With PET-OMAD-S (machine-learned potential), we obtain for CdInS2Br in C2/m, monoclinic a lowest optical phonon at the zone centre (negative if imaginary) of 38.52 cm⁻¹.
With SevenNet-l3i5 (machine-learned potential), we obtain for ordered Hf0.25Ti0.75Si2 in C222, orthorhombic a lowest optical phonon at the zone centre (negative if imaginary) of 121.9 cm⁻¹.
With DFT-LDA, we obtain for Bi3Se2S in P-3m1, trigonal a volume of 26.2 Å³ per atom.
With TPSS, we obtain for NiAg in P4/mmm, tetragonal a density of states within about 0.2 eV of the Fermi level of 1.093 states/eV per atom, a mean Fermi velocity of 3.149 10⁵ m/s, a spin polarisation near the Fermi level of -58.24 % and a largest spin moment on one atom of 0.331 μB.
With PET-OMat-S (machine-learned potential), we obtain for ZrGeSi4N8 in I-4, tetragonal an elastic constant C44 of 130.2 GPa, a Poisson's ratio (Hill average) of 0.331, a longitudinal speed of sound in a polycrystal of 8.603 km/s, a transverse speed of sound in a polycrystal of 4.323 km/s and an elastic Debye temperature of 648.5 K.
With r²SCAN, we obtain for HfSiGe2 in P-4m2, tetragonal a density of 5.902 g/cm³, a mean distance to the nearest neighbour of 2.480 Å, a lattice constant a of 4.015 Å, a lattice constant c of 6.140 Å and a mean distance from the Hf site to its 4 nearest neighbours of 2.633 Å.
Calculations on SnTe2O6 in Pa-3, cubic with mBJ yield a mean electron mass of 0.66 electron masses.
With PBE+D3(BJ), we obtain for CdSnO2 in P4mm an energy of formation of -1.02 eV per atom.
Calculations on YVAs2 in P4/mmm, tetragonal (ε_biax = -3% in the (001) plane) with DFT-LDA yield a net moment of 0.00 μB per atom.
Calculations on chalcopyrite silver aluminum selenide (same cell size and shape as AgGaSe2) with DFT-LDA yield a hole mass (harmonic mean over directions) of 0.302 m_e.
With GGA-PBEsol, we obtain for Fe4CoPtNi4 in Pm, monoclinic (remark: doubtful: it includes the strain energy of another functional's geometry) an energy of formation of -0.03 eV per atom.
Calculations on a 2D sheet of TiVSnS6 with r²SCAN yield a density of states within about 0.2 eV of the Fermi level of 0.425 states/eV per atom.